Computed values

With PBEsol, we obtain for the Li_Si defect in 3C-carborundum (-1 charge state with 2 unpaired e⁻) (remark: rough, as its electronic state depends on the k-points) a distance from Li to C (the nearest C) of 1.99 Å, a distance from Li to C (the 2nd nearest C) of 2.00 Å and a distance from Li to C (the 3rd to 4th nearest C) of 2.12 Å.